1. bare TiN(100) substrate compared with an amorphous Si₃N₄ substrate exposing 4.3 NH₂ and 4.3 NH sites per nm², initial uptake of RuO4 after the inhibitor butanethiol (100 Pa; a full layer wherever it stays), precursor at 10 Pa: transition-state theory on optB88-vdW//r2SCAN+rVV10 (no better than guessing on published processes) (remark: r2SCAN+rVV10 missed its lab check on sticking probabilities; first steps on ideal surfaces, not a film's selectivity; one patch of a glass that a learned potential made; the limits are for a further step that takes 1 s or no time; the slab has a lower form; this approach missed its lab check on selectivity; uptake on TiN(100) is rough) lower bound on log₁₀(r_TiN(100)/r_Si₃N₄) at 350 °C -2.6, upper bound of the log10 uptake-rate ratio of TiN(100) to Si₃N₄ at 350 °C -0.9